Simulation summary

Within r²SCAN, the (110) surface of Mg2Sc2Cu in I4/mmm (6.9 Å film) is found to have a work function φ of 3.5 eV.
Within GGA-PBEsol, the (001) surface of ScCu2Si in Cmcm (9.5 Å film) is found to have a work function φ of 4.1 eV.
A (10-10) film of Zr6VGa2 (about 13 Å thick (on the ordered crystal's own axes)) was studied in HISS, where its work function φ equals 3.6 eV.
Within GGA-PBEsol, a (11$\bar{2}$0) slab of La$_{2}$CoSi in R3m, No. 160 (film 8.1 angstroms in thickness) is found to have a work function φ of 3.2 eV.